r2SCAN ΔSCF on r2SCAN+rVV10 geometries predicts that an N atom (in F5H5HfN3W; bonded to W and Hf; accepting an H bond from N) of the adsorbed product of the step Hf-N-H* + WF6 → Hf-N-WF5* + HF (earlier: HfCl4 binds at N-H and loses Cl as HCl, then NH3 replaces the grafted group's Cl with NH2, releasing HCl (three times)) on β-Si<sub>3</sub>N<sub>4</sub>(0001) (6.0 NH<sub>2</sub>/nm², 6.0 NH/nm²) (adsorbed at a surface density of 0.67 × 10¹⁴ per cm²) (remark: not checked against measurements; the product may have lower forms) has a core-level N 1s binding-energy shift (relative to N bonded to 3 H in gaseous NH3) of -5.06 eV, an initial-state part of the N 1s shift (relative to N bonded to 3 H in gaseous NH3) of -1.50 eV and a final-state (screening) part of the N 1s shift (relative to N bonded to 3 H in gaseous NH3) of -3.56 eV.
HSE06 ΔSCF on r2SCAN+rVV10 geometries gives an N atom (in C4H12NSi; bonded to H, C and Si; accepting an H bond from O, donating an H bond to O) of the adsorbed product of the step O-H* + SiH2(NHtBu)2 → O-SiH2(NHtBu)* + tBuNH2 on α-cristobalite SiO<sub>2</sub>(101) slab with single (Q3) silanols at a coverage of 4.9 nm⁻² (adsorbed at a surface density of 0.61 × 10¹⁴ per cm²) (remark: not checked against measurements; the product may have lower forms) a core-level N 1s binding-energy shift (relative to N bonded to H, C and Si in gaseous SiH2(NHtBu)2) of 0.54 eV.
HSE06 ΔSCF gives an N atom (bonded to 4 Si at 1.74 to 2.02 Å; 2.4 Å from the defect's centre; 6.1 Å into the amorphous Si3N4 from the interface) at an N vacancy (charge -3; 4.6 Å into the amorphous Si3N4 from the interface) in a stack of SiO2 on Si3N4 (remark: atoms' shifts narrowly missed their lab check; one small model of the interface; atoms move off their sites) a core-level N 1s binding-energy shift (relative to the same atom without the defect) of -0.95 eV.
PBEsol ΔSCF on r2SCAN+rVV10 geometries predicts that a surface N atom (bonded to 4 Ga; 2.8 Å below the surface's top heavy atom; one of 12 alike) of GaN (0001) face with adsorbed chlorine (Cl/top-layer Ga atomic ratio = 0.75) (remark: its lab check passed, but had no case like this; the slab has an unscreened polarization field; the slab's own field lowers the top's lines by roughly 0.2 eV against the substrate's) has a core-level N 1s binding-energy shift (relative to the substrate's own line) of -0.05 eV.